DFT results

bare α-quartz SiO2(0001), closed by siloxane bridges, band of the rock of CH3 bonded to Si (mixed with the antisymmetric Si-C stretch of CH3 bonded to Si; the 3rd highest in wavenumber of 3 such; 2 modes per cell) at the reacting site after the step SiMe3(NMe2) → SiMe3* + NMe2*, 1.4 nm² cell
functional: rev-vdW-DF2
remark: such values missed their lab check in r2SCAN+rVV10; the product may have lower forms
harmonic wavenumber (intensity-weighted mean): 674 cm-1